- Zr in P63/mmc, C_i diffusion, highest saddle point along the three-dimensional migration path, C with 5 Zr in its first coordination shell: r²SCAN minimum C-Zr distance 2.13 Å, distance between the C atom and the closest Zr site of the perfect lattice 1.71 Å, C jump distance 1.88 Å